Formula  Symmetry  System  Method  Result
InGa5Te3Se3  Cm  +1% biaxial strain in the (001) plane  r²SCAN+D3(BJ)  lattice constant a 17.32 Å; lattice constant b 4.009 Å; lattice constant c 10.43 Å; density 5.144 g/cm³; mean distance to the nearest neighbour 2.514 Å; shortest distance from Te to its first shell of neighbours 2.634 Å
tetragonal GdNb2Al4  I4/mmm, #139  -  PBEsol  density 5.860 g/cm³; mean distance to the nearest neighbour 2.723 Å; lattice constant a 6.890 Å; lattice constant c 5.384 Å; mean distance from the Gd site to its 20 nearest neighbours 3.391 Å